compound; space group; theory; result
MoBiO₄F; C2/m; r2SCAN shifted to the HSE06 gap; "refractive index at long wavelengths 1.97; electronic permittivity 3.89; refractive index at 589 nm 2.03; birefringence at long wavelengths 0.008; birefringence at 589 nm 0.011; Abbe number 25"
RhCa₂SrO₆; P2₁/c; r2SCAN shifted to the HSE06 gap; "refractive index at long wavelengths 2.65; electronic permittivity 7.00; refractive index at 589 nm 3.38; birefringence at long wavelengths 0.122; birefringence at 589 nm 0.405; onset of direct absorption at 1 per μm 1.65 eV"
V₄OF₁₁; P1; r2SCAN+U shifted to the HSE06 gap; "refractive index at long wavelengths 1.73; electronic permittivity 3.00; refractive index at 589 nm 1.82; birefringence at long wavelengths 0.278; birefringence at 589 nm 0.364; Abbe number 8.3"
FeGd₃O₆; Cmc2₁; r2SCAN+U shifted to the HSE06 gap; "refractive index at long wavelengths 2.02; electronic permittivity 4.09; refractive index at 589 nm 2.07; birefringence at long wavelengths 0.037; birefringence at 589 nm 0.042; Abbe number 32"
KH₃Se₂O₆; Pbcn; r2SCAN+rVV10 shifted to the HSE06 gap; "refractive index at long wavelengths 1.72; electronic permittivity 2.97; refractive index at 589 nm 1.75; birefringence at long wavelengths 0.071; birefringence at 589 nm 0.076; Abbe number 43"
NbCs₃OS₃; R3m; r2SCAN+rVV10 shifted to the HSE06 gap; "refractive index at long wavelengths 1.98; electronic permittivity 3.91; refractive index at 589 nm 2.06; birefringence at long wavelengths 0.103; birefringence at 589 nm 0.146; Abbe number 15"
CsIn(HPO4)2; P21/c; r2SCAN shifted to the HSE06 gap; "refractive index at long wavelengths 1.62; electronic permittivity 2.61; refractive index at 589 nm 1.63; birefringence at long wavelengths 0.020; birefringence at 589 nm 0.020; Abbe number 74"
PmPr₂Tl₃S₆; C2/m; r2SCAN+rVV10 shifted to the HSE06 gap; "refractive index at long wavelengths 2.58; electronic permittivity 6.66; refractive index at 589 nm 2.77; birefringence at long wavelengths 0.023; birefringence at 589 nm 0.031; onset of direct absorption at 1 per μm 2.95 eV"